DFT results

GaAl11Cu6Ir6 (P1, triclinic), near pair / r2SCAN / closest separation of the Ga atom pair 2.960 Å
Zr2Co12GaSi6 (Pm), far pair / r2SCAN / closest separation of the Ga atom pair 4.843 Å
La3Pd3Ag3Al5Ga (P2), far pair / r2SCAN / closest separation of the Ga atom pair 6.340 Å
W8Ge2GaSi13 (Imm2, orthorhombic), far configuration / r2SCAN / closest separation of the Ga atom pair 5.292 Å
Sn16Ga2Ag9 (Cm, monoclinic), near pair / r2SCAN / closest separation of the Ga atom pair 2.963 Å